amorphous In-Ga-O with In:Ga = 1:2, O atom (bonded to 2 In and 1 Ga; 2.78 Å from the defect) at an O vacancy holding two H (charge 0; as two H on metals; the missing O was bonded to 4 Ga; nearest metals Ga at 1.6 Å, Ga at 2.1 Å, Ga at 2.3 Å, Ga at 2.3 Å and Ga at 3.2 Å) | r2SCAN meta-GGA (remark: such values missed their lab check; a learned potential made the glass) | ¹⁷O quadrupolar coupling constant C_Q 5.88 MHz | η_Q 0.18
reaction Si3H8* + I* → SiH3SiH2SiH2* + HI* on Si-terminated ZrSi2(021) (axes c < a < b) | r2SCAN+rVV10//rev-vdW-DF2 (remark: not checked against measurements; a pose with a barely broken bond is lower) | surface reaction energy ΔE, each adsorbate in its own cell 0.58 eV